## SiO2(101) (α-cristobalite, 4.9 single silanols/nm²), band of the bend of CH bonded to two C and Hf (the 5th highest in wavenumber of 5 such; 3 modes per cell) at the reacting site after the step O-Hf(C5H5)(NMe2)(OH)* + H2O → O-Hf(C5H5)(OH)2* + HNMe2 (earlier: HfCp(NMe2)3 binds at O-H and loses NMe2 as HNMe2, then H2O replaces the grafted group's NMe2 with OH, releasing HNMe2), 1.6 nm² supercell
r2SCAN+rVV10 results
remark: such values missed their lab check in r2SCAN+rVV10; the product may have lower forms
ν̃_harm of the band's lowest-wavenumber component: 810 cm-1
highest harmonic frequency in the band: 825 cm-1

## monoclinic HfO2 [P21/c], S on O's site next to interstitial H, on the O site with 3 Hf neighbours at a mean 2.08 Å, net spin 0 μB at charge +1 and 1 μB at charge 0
DFT-r2SCAN results
remark: one charge is never the lowest (negative U); this method missed its lab check
(+1/0) donor level above the valence band: 4.53 eV
(+1/0) donor level below the conduction band: 0.06 eV